Simulation summary

Q: What does GGA-PBEsol give for the band of the Si-O stretch of O bonded to Hf and Si (mixed with the Hf-O stretch of O bonded to Hf and Si; one mode per cell) at the reacting site before the step Hf-O-H* + SiMe3(NMe2) → Hf-O-SiMe3* + HNMe2 (earlier: HfCl4 binds at O-H and loses Cl as HCl, then H2O replaces the grafted group's Cl with OH, releasing HCl (three times)) on SiO₂(101) (α-cristobalite, 4.9 single silanols/nm²) (supercell cross-section 1.6 nm²)?
A: The mean internuclear distance r of the bonds taking part in the stretch is 1.619 Å.